- zinc-blende SiC, nearest-neighbor B_C–B_C pair, energetically preferred configuration in each charge state: HSE06 (remark: not checked against measurements) relaxation volume in charge state 0 8.4 Å³, min. slope of formation energy vs. (001) biaxial tensile strain across orientational variants of the defect, charge 0 -241 meV/%, max. slope of formation energy vs. (001) biaxial tensile strain across orientational variants of the defect, charge 0 0 meV/%, lowest slope of formation energy vs. tensile strain among defect orientations, uniaxial stress along [110], charge 0 -133 meV/%, strain derivative of the defect formation energy for uniaxial stress along [110] (tensile strain positive), charge state 0, maximum over defect orientations 133 meV/%
- hydroxylated (101) surface of α-cristobalite SiO2, 4.9 OH nm⁻², all single silanols, reaction O-HfBr3* + NH3 → O-HfBr2(NH2)* + HBr (co-reactant's ligand exchange; following O-H* + HfBr4 → O-HfBr3* + HBr; the grafted Hf is bonded to one O and one OH of the surface), 1.63 nm² simulation cell: HSE06-D3(BJ)//r2SCAN+rVV10 (remark: not checked against measurements) binding energy before reaction (negative if bound) -1.21 eV, E(separated products) − E(separated reactants) 0.98 eV, reaction energy at the most stable site found, from separated reactants to separated products 0.85 eV, reaction energy ΔE, separated reactants → adsorbed products (before desorption) 0.39 eV, E_des of the gaseous product 0.59 eV